Simulation summary

transition-state theory on ωB97M(2)//PBE0-D3(BJ) run on gas-phase reaction GeMe3(NHEt) → GeHMe3 + HN=CHMe (remark: not checked against measurements) finished: log10 of the high-pressure rate constant in s⁻¹ (200 °C) = -21.6, log10 of the high-pressure rate constant in s⁻¹ (300 °C) = -15.6, log10 of the high-pressure rate constant in s⁻¹ (400 °C) = -11.3
transition-state theory on r²SCAN-D4//PBE0-D3(BJ) run on gas-phase reaction SiCl3(NEtMe) → SiHCl3 + MeN=CHMe (remark: not checked against measurements) finished: log10 of the high-pressure rate constant in s⁻¹ (200 °C) = -16.5, log10 of the high-pressure rate constant in s⁻¹ (300 °C) = -11.4, log10 of the high-pressure rate constant in s⁻¹ (400 °C) = -7.7
transition-state theory on PBE0-D3(BJ) run on gas-phase reaction SiH3Me → SiHMe + H2 (remark: not checked against measurements; the saddle lies below the separated products) finished: log10 of the high-pressure rate constant in s⁻¹ (200 °C) = -12.9, log10 of the high-pressure rate constant in s⁻¹ (300 °C) = -8.2, log10 of the high-pressure rate constant in s⁻¹ (400 °C) = -4.8
transition-state theory on CCSD(T)//PBE0-D3(BJ) run on gas-phase reaction RuHBr2 → RuBr + HBr (remark: not checked against measurements; the saddle lies below the separated products; spin-orbit coupling is treated only roughly; the program warned about an electronic state) finished: log10 of the high-pressure rate constant in s⁻¹ (200 °C) = -8.2, log10 of the high-pressure rate constant in s⁻¹ (300 °C) = -4.0, log10 of the high-pressure rate constant in s⁻¹ (400 °C) = -0.9
transition-state theory on CCSD(T)//PBE0-D3(BJ) run on gas-phase reaction SiF3(NEt2) → SiHF3 + EtN=CHMe (remark: not checked against measurements) finished: log10 of the high-pressure rate constant in s⁻¹ (200 °C) = -21.1, log10 of the high-pressure rate constant in s⁻¹ (300 °C) = -15.1, log10 of the high-pressure rate constant in s⁻¹ (400 °C) = -10.9
transition-state theory on CCSD(T)//ωB97M-V run on the gas-phase reaction SeH(CF3) → Se + CHF3 (remark: not checked against measurements; the products need a change of spin) finished: log10 of the high-pressure rate constant in s⁻¹ (200 °C) = -16.0, log10 of the high-pressure rate constant in s⁻¹ (300 °C) = -11.0, log10 of the high-pressure rate constant in s⁻¹ (400 °C) = -7.4
transition-state theory on CCSD(T)//PBE0-D3(BJ) run on the gas-phase reaction PH2Ph → PH + C6H6 (remark: not checked against measurements; a structure keeps a stray imaginary mode; a large T1 diagnostic; the products need a change of spin) finished: log10 of the high-pressure rate constant in s⁻¹ (200 °C) = -14.3, log10 of the high-pressure rate constant in s⁻¹ (300 °C) = -9.4, log10 of the high-pressure rate constant in s⁻¹ (400 °C) = -6.0
transition-state theory on CCSD(T)//PBE0-D3(BJ) run on gas-phase reaction TaF4(NEtMe) → TaF4(NHMe) + C2H4 (remark: not checked against measurements) finished: log10 of the high-pressure rate constant in s⁻¹ (200 °C) = -19.0, log10 of the high-pressure rate constant in s⁻¹ (300 °C) = -13.3, log10 of the high-pressure rate constant in s⁻¹ (400 °C) = -9.2
transition-state theory on ωB97M-V//PBE0-D3(BJ) run on gas-phase reaction La(iBu)3 → LaH(iBu)2 + Me2C=CH2 (remark: not checked against measurements; the saddle lies below the separated products) finished: log10 of the high-pressure rate constant in s⁻¹ (200 °C) = 5.8, log10 of the high-pressure rate constant in s⁻¹ (300 °C) = 7.2, log10 of the high-pressure rate constant in s⁻¹ (400 °C) = 8.2
transition-state theory on r²SCAN-D4//PBE0-D3(BJ) run on gas-phase reaction GaMe2(NEtMe) → GaMe2(NHMe) + C2H4 (remark: not checked against measurements) finished: log10 of the high-pressure rate constant in s⁻¹ (200 °C) = -17.0, log10 of the high-pressure rate constant in s⁻¹ (300 °C) = -11.7, log10 of the high-pressure rate constant in s⁻¹ (400 °C) = -7.9
transition-state theory on CCSD(T)//PBE0-D3(BJ) run on gas-phase reaction SnH3(NCO) → SnH2 + HNCO (remark: not checked against measurements) finished: log10 of the high-pressure rate constant in s⁻¹ (200 °C) = -10.8, log10 of the high-pressure rate constant in s⁻¹ (300 °C) = -6.6, log10 of the high-pressure rate constant in s⁻¹ (400 °C) = -3.6
transition-state theory on r²SCAN-D4//PBE0-D3(BJ) run on gas-phase reaction TeH(OtBu) → TeH(OH) + Me2C=CH2 (remark: not checked against measurements) finished: log10 of the high-pressure rate constant in s⁻¹ (200 °C) = -7.1, log10 of the high-pressure rate constant in s⁻¹ (300 °C) = -3.4, log10 of the high-pressure rate constant in s⁻¹ (400 °C) = -0.8